PBEsol+SOC run on cubic AuFe4Zr (F-43m, cubic), -1.5% equibiaxial strain in (001) finished: density of electronic states g(E) within roughly 0.2 eV on either side of the Fermi level = 1.004 states/eV per atom, maximum spin magnetic moment on a single atom = 2.083 Bohr magnetons, maximum absolute local orbital moment = 0.052 Bohr magnetons
DFT-PBEsol run on MoSi2-type Au2Al (I4/mmm), -0.8% uniaxial strain along [110] finished: density of electronic states g(E) within roughly 0.2 eV on either side of the Fermi level = 0.236 states/eV per atom, average Fermi velocity = 11.55 10⁵ m/s, strain energy Es = 0.381 meV atom⁻¹, stress along the uniaxial loading direction (positive for tension) = -0.938 GPa